Calculated properties

Q: What does r2SCAN+rVV10//rev-vdW-DF2 give for the reaction CH3C(O)O* → CH2C(O)O* + H* on Ir(111) precovered with 9.7 O per nm² (1.03 nm² cell) (remark: the same calculation in rev-vdW-DF2 missed its lab check on clean surfaces' barriers; the layer rearranges into a higher form than its reference, and a lower one may exist; the barrier may be too high, as the path starts above the reactants' lowest state; the search may have missed a lower arrangement of the layer)?
A: The activation barrier from the adsorbed reactant is 2.04 eV and the reverse activation barrier from the separately adsorbed products is 0.93 eV.

Q: What does r2SCAN+rVV10//rev-vdW-DF2 give for *CH2OH → *CHOH + *H over Rh(111) (remark: the same calculation in rev-vdW-DF2 missed its lab check; the slab's lower magnetic state isn't used)?
A: The activation barrier from the adsorbed reactant is 0.31 eV.

Task: estimate the RPBE//rev-vdW-DF2 result for the reaction CH2OH* → HCHO* + H* on Al-terminated Al3Ta(110).
Answer: activation barrier from the adsorbed reactant 0.67 eV

Q: What does optB88-vdW//rev-vdW-DF2 give for the reaction MoHCp2* → MoCp2* + H* on Mo(110) (remark: the same calculation in rev-vdW-DF2 missed its lab check)?
A: The activation barrier from the adsorbed reactant is 0.11 eV.

Task: estimate the r2SCAN+rVV10//rev-vdW-DF2 result for decomposition of surface-bound CF into carbon and F adatoms on Ru(0001) (remark: the same calculation in rev-vdW-DF2 missed its lab check).
Answer: activation barrier from the adsorbed reactant 0.96 eV

Q: What does rev-vdW-DF2 give for Ti(NH3)Br3(ads) → TiBr3(ads) + NH3(ads) on mixed-terminated (N/Ti) TiN(100) (remark: this method missed its lab check)?
A: The activation barrier from the adsorbed reactant is 0.71 eV.

Q: What does RPBE//rev-vdW-DF2 give for the elementary step CH3* + * → CH2* + H* on NbSi2(10-12) with Si termination (remark: the barrier may be too low, as DFT didn't follow the whole path)?
A: The activation barrier from the adsorbed reactant is 0.93 eV.

Q: What does RPBE//rev-vdW-DF2 give for the elementary step *Al(acac)Cl₂ → *AlCl₂ + *acac on CoAl(110) (Al/Co-terminated) (acac: acetylacetonate) (remark: the reactant is unbound in this method, so this means little)?
A: The activation barrier from the adsorbed reactant is 0.69 eV.

Task: estimate the rev-vdW-DF2 result for surface decomposition of OSiO* to SiO* + O* on the Si termination of TiSi2(111) in the C54 phase (remark: this method missed its lab check; the surface itself rearranges).
Answer: activation barrier from the adsorbed reactant 0.51 eV